## substitutional B on Si sites at the (011) twin boundary of C54-TiSi2, substituting for Si 1.1 Å from the boundary plane, one solute atom per 1.13 nm², with a the shortest axis and c the longest
r2SCAN results
remark: not checked against measurements
segregation energy relative to a substitutional site in bulk TiSi2 (negative = favorable segregation): -0.58 eV